low-density a-InGaZnO<sub>4</sub> model with ρ = 5.53 g·cm⁻³, O atom (bonded to 1 In, 1 Ga and 1 Zn; 2.63 Å from the defect) at interstitial H (charge -1; as H on metal; nearest metals Ga at 1.5 Å, Ga at 2.5 Å, Zn at 2.8 Å, Ga at 3.3 Å and Ga at 3.4 Å) by r2SCAN meta-GGA (remark: such values missed their lab check; a learned potential made the glass; usually not the lowest form at this charge; includes a lasting rearrangement of the glass) => ¹⁷O QCC (C_Q) 4.94 MHz, asymmetry η<sub>Q</sub> of the quadrupole coupling tensor 0.51